First-principles data

* Si(CH3)(N(C(CH3)(NCH3))(CH3))/Cu(111): rev-vdW-DF2 d_min(N–Cu), adsorbate N to surface Cu 2.07 angstrom, d_min(Si–Cu), adsorbate Si to surface Cu 2.26 angstrom, largest C-N bond length inside the adsorbate 1.47 angstrom, intramolecular C–C bond length of the adsorbed species 1.51 angstrom, intramolecular N–Si bond length of the adsorbed species 1.84 angstrom, intramolecular Si–C bond length of the adsorbed species 1.89 angstrom